Calculated properties

AgC3O5N5 in P21/c
functional: r2SCAN
calculated smallest direct gap: 1.49 eV

TlWF6 in P-1
functional: r2SCAN+U
calculated smallest direct gap: 2.04 eV
calculated Eg^SOC: 1.94 eV

K2AgCaCl5 in Cmc21
functional: HSE06
calculated smallest direct gap: 4.61 eV
calculated Eg^SOC: 4.56 eV

RbBS2 in R-3c
functional: HSE06
calculated smallest direct gap: 3.83 eV
calculated Eg^SOC: 3.83 eV

PdS in P42/mmc
functional: HSE06
calculated smallest direct gap: 1.05 eV
calculated Eg^SOC: 0.99 eV
calculated min. direct gap (incl. SOC): 0.99 eV
lab value: PdS (P42/m): band gap = 1.6 eV

TlMoCl6 in R-3m
functional: HSE06
calculated smallest direct gap: 1.17 eV

La6Ge3Se14 in P3
functional: HSE06
calculated smallest direct gap: 1.91 eV
calculated Eg^SOC: 1.77 eV

BaFe4InO7 in P21
functional: HSE06
calculated smallest direct gap: 1.60 eV

La2AgIrO6 in R-3
functional: HSE06
calculated smallest direct gap: 1.34 eV

C18H26N2O20Yb2 in P-1
functional: HSE06
calculated smallest direct gap: 4.56 eV

Rb3UTe4 in P2/c
functional: HSE06
calculated smallest direct gap: 1.38 eV

Dy(IO3)3 in P21/c
functional: HSE06
remark: 4f levels left out
calculated smallest direct gap: 5.09 eV
calculated Eg^SOC: 4.97 eV
calculated min. direct gap (incl. SOC): 5.00 eV

Na3Cu3P2 in R-3m
functional: HSE06
calculated smallest direct gap: 1.33 eV
calculated Eg^SOC: 0.98 eV

Li3UPu2S6 in C2/m
functional: HSE06
calculated smallest direct gap: 0.46 eV

C28H26N2Te2 in P-1
functional: r2SCAN+rVV10
calculated smallest direct gap: 1.42 eV
calculated Eg^SOC: 1.42 eV

CaPbSe2 in P4/mmm
functional: HSE06
calculated smallest direct gap: 1.02 eV
calculated Eg^SOC: 0.23 eV
calculated min. direct gap (incl. SOC): 0.23 eV

TlHF2 in I4/mcm
functional: r2SCAN
calculated smallest direct gap: 4.02 eV
calculated Eg^SOC: 3.67 eV

Rb2LiRuCl6 in P-3m1
functional: HSE06
calculated smallest direct gap: 2.07 eV

HgInSeCl in P3m1
functional: HSE06
calculated smallest direct gap: 2.46 eV
calculated Eg^SOC: 1.35 eV
calculated min. direct gap (incl. SOC): 2.44 eV

PbO2 in Pnma
functional: HSE06
calculated smallest direct gap: 0.66 eV
calculated Eg^SOC: 0.49 eV
calculated min. direct gap (incl. SOC): 0.69 eV
lab value: PbO2 (β, P42/mnm): optical gap = 1.7 eV

Cs3CeSc2Te6 in C2/m
functional: HSE06
calculated smallest direct gap: 1.90 eV

K2Sc2PuS6 in C2/m
functional: HSE06
calculated smallest direct gap: 2.17 eV

Cu4PbP10 in R3m
functional: r2SCAN
calculated smallest direct gap: 1.14 eV
calculated Eg^SOC: 0.55 eV

RbMgBO3 in P213
functional: HSE06
calculated smallest direct gap: 6.34 eV
calculated Eg^SOC: 6.19 eV

Ba2CdBr6 in P21/c
functional: r2SCAN+rVV10
calculated smallest direct gap: 4.00 eV

Na2CeVO4 in P2/m
functional: r2SCAN+U
calculated smallest direct gap: 0.83 eV

Pm2MnCl8 in C2/m
functional: HSE06
remark: 4f levels left out
calculated smallest direct gap: 4.34 eV

Li2NiF4 in Imma
functional: HSE06
calculated smallest direct gap: 6.43 eV

KCaBr2Cl in Cmcm
functional: r2SCAN+rVV10
calculated smallest direct gap: 5.28 eV

BaSr3Co4O12 in P1
functional: HSE06
calculated smallest direct gap: 2.85 eV

K2Ga4O7 in P-31m
functional: HSE06
calculated smallest direct gap: 4.93 eV
calculated Eg^SOC: 4.89 eV

cubic Pb2ScTaO6 in Fm-3m
functional: HSE06
calculated smallest direct gap: 3.65 eV
calculated Eg^SOC: 3.26 eV
calculated min. direct gap (incl. SOC): 3.26 eV